Computed values

Calculations on a scandium–beryllium defect pair (Sc(Si)–Be(Si)) in 4H-SiC (4H polytype, charge -1, on the Si site with 4 C at 1.88 to 1.89 Å) with r²SCAN (remark: such values missed their lab check; HSE06 may give another structure) yield an initial-state chemical shift of the carbon 1s binding energy for one atom 1.4 Å from the centre of the defect, referenced to the perfect lattice of 0.35 eV, an initial-state C 1s core-level binding-energy shift relative to the perfect crystal (single atom 2.4 Å from the defect center, lower value of the 2 inequivalent sites at that distance) of -1.18 eV, a C 1s BE shift vs. defect-free bulk in the initial-state approximation (single atom 2.4 Å from the defect centre, higher-valued of 2 environments at this distance) of -1.07 eV, a C 1s binding-energy shift from the defect-free crystal in the initial-state approximation (average of 2 atoms 2.6 Å from the defect center) of -1.15 eV, an initial-state chemical shift of the silicon 2p binding energy for one atom 2.6 Å from the centre of the defect, referenced to the perfect lattice of -0.65 eV and an initial-state Si 2p core-level binding-energy shift relative to the perfect crystal (single atom 2.7 Å from the defect center, lower value of the 2 inequivalent sites at that distance) of -0.69 eV.

Calculations on Ir on C's site in C in Fd-3m (charge +1) with r²SCAN (remark: such values missed their lab check; one k-point can split like atoms by about 0.3 eV) yield a C 1s binding-energy shift from the defect-free crystal in the initial-state approximation (average of 4 atoms 1.8 Å from the defect center) of 0.75 eV and a C 1s binding-energy shift from the defect-free crystal in the initial-state approximation (average of 11 atoms 2.6 Å from the defect center) of 0.90 eV.